DFT results

Task: estimate the r²SCAN+rVV10 with HSE06 band edges result for CaFI on WS2 (remark: this method failed a lab check: barrier for holes).
Answer: band offset VBM(bottom layer) − VBM(top layer) 1.19 eV

Task: estimate the r²SCAN+rVV10 with HSE06 band edges result for a bilayer with MoxW1−xSe2 (x = 0.75) on top of WSSe (remark: this method failed a lab check: barrier for holes).
Answer: band offset VBM(bottom layer) − VBM(top layer) 0.285 eV

Q: What does r²SCAN+rVV10 with HSE06 band edges give for a bilayer with WSTe on top of MoSTe (remark: this method failed a lab check: barrier for holes)?
A: The band offset VBM(bottom layer) − VBM(top layer) is -0.115 eV.

Q: What does r²SCAN+rVV10 with HSE06 band edges give for LaOBr on phosphorene (remark: this method failed a lab check: barrier for holes)?
A: The band offset VBM(bottom layer) − VBM(top layer) is 2.54 eV.